First-principles data

Compound	Symmetry	Functional	Result
marcasite-type cobalt diarsenide	-	DFT (LDA)	density of states within about 0.2 eV of the Fermi energy 0.328 states/eV per atom
La₂ScAlO₆	#124	DFT-PBEsol	CBM effective mass 0.67 mₑ
NbWS₂Te₂	#187	PBE+D3(BJ)	ΔHf -0.62 eV atom⁻¹
Cd₄Be₂S₃Se₃	#156	rSCAN	reciprocal of the direction-averaged inverse hole effective mass 0.487 mₑ